Simulation summary

Crystal & Case & Theory & Remark & Result \\
\hline
interstitial H in amorphous In-W-Zn oxide (In:W:Zn = 3:1:2) & 155-atom sample no. 2 & HSE06 (relaxed in HSE06) + transition-state theory with r²SCAN prefactors & a learned potential made the glass; the activation energy is too high, to judge by measurements on In-Ga-Zn oxides & Ea(D) of the defect (q = +1, 100–400 °C) 1.01 eV; lg(D0 / cm² s⁻¹), charge state +1, Arrhenius fit over 100–400 °C -2.1 \\
H_i in a-InGaSnZnO (In:Ga:Sn:Zn = 2:1:1:2) & sample-averaged & HISS + transition-state theory with r²SCAN prefactors & a learned potential made the glass; the activation energy is too high, to judge by measurements on In-Ga-Zn oxides & Ea(D) of the defect (q = +1, 100–400 °C) 1.41 eV \\
H interstitial in 3:1:2 (In:Sn:Zn) amorphous In-Sn-Zn oxide & sample-averaged & HSE06 + transition-state theory with r²SCAN prefactors & a learned potential made the glass; the activation energy is too high, to judge by measurements on In-Ga-Zn oxides & Ea(D) of the defect (q = +1, 100–400 °C) 1.08 eV \\